According to transition-state theory on r2SCAN+rVV10 (no better than guessing on published processes), the initial uptake of tricarbonyl(cycloheptatriene)molybdenum after the inhibitor bis(dimethylamino)dimethylsilane (100 Pa; a full layer wherever it stays) on adsorbate-free Mo(110) against non-crystalline Si3N4 with 4.3 NH2 and 4.3 NH per square nanometre (precursor at 10 Pa) (remark: this method missed its lab check on sticking probabilities; first steps on ideal surfaces, not a film's selectivity; one patch of a glass that a learned potential made; the slab has a lower form; this approach missed its lab check on selectivity; uptake on Mo(110) is rough) has a log10[uptake rate on Mo(110) / uptake rate on Si3N4] at 150 °C of 2.5, a log10[uptake rate on Mo(110) / uptake rate on Si3N4] at 250 °C of 1.7 and a log10[uptake rate on Mo(110) / uptake rate on Si3N4] at 350 °C of 1.1.